* AlCoMgCu4Cs4F24 (space group P2/m, no. 10): r2SCAN+U shear modulus G 23 GPa, Young's modulus (Y) 58 GPa
* Ti$_{8}$OsCu$_{2}$Te (space group P$\bar{1}$, No. 2): HSE06+D3 formation energy from the elements -0.25 eV per atom
* ScCuSn(110) surface (space group F$\bar{4}$3m, No. 216): r²SCAN electron work function 4.11 eV
* LaTi3O6 (space group P63/mcm): r2SCAN+U formation energy from the elements -3.18 eV per atom
* Ge (space group I$\bar{4}$2d, No. 122): r²SCAN formation energy from the elements 0.24 eV per atom
* GdZrO4 (space group P21/c): r²SCAN (remark: the magnetic order is undecided) largest atomic magnetic moment 6.84 μ_B, magnetic polarization J 0.00 T, lowest energy among non-FM spin configurations, referenced to FM 0.0 meV per magnetic atom
* Mn2IrAl (space group Pm): r²SCAN volumetric mass density 9.74 g/cm³, formation energy ΔE$_{cp}$ relative to the most competing phases 75 meV per atom, cohesive energy per atom 4.77 eV per atom, density of states at the Fermi level 0.49 per eV per atom
* MgZrTe$_{3}$ (space group I4$_{1}$/amd, No. 141): r2SCAN+rVV10 volume per atom 31.9 Å³ per atom
* Cu4HfO4 (space group I41/a): r²SCAN volume per atom 12.0 Å³ per atom
* FeGa (space group Pm-3m): PBEsol shear modulus G 92 GPa, Young's modulus (Y) 239 GPa
* SnGe$_{2}$Sb (space group R$\bar{3}$m, No. 166): r2SCAN+rVV10 volumetric mass density 5.62 g/cm³, formation energy ΔE$_{cp}$ relative to the most competing phases 68 meV per atom, cohesive energy per atom 3.54 eV per atom, density of states at the Fermi level 0.04 per eV per atom
* Co2Fe6VO8(PO4)3 (space group C2): r2SCAN+U shear modulus G 65 GPa, Young's modulus (Y) 169 GPa